1. TiGeO4 [Cmmm, orthorhombic]: DFT (PBE) heat of formation -2.25 eV atom⁻¹
2. calcium magnesium fluoride CaMgF4 [P4/mmm, tetragonal]: PET-MAD-S 1.6 (machine-learned potential) heat of formation -3.94 eV atom⁻¹
3. scandium indium oxide ScInO3 [R-3c, rhombohedral]: SevenNet-l3i5 (machine-learned potential) heat of formation -2.41 eV atom⁻¹
4. gadolinium cobalt silicide Gd3Co11Si4 [P6/mmm, hexagonal]: PBE+U heat of formation -0.44 eV atom⁻¹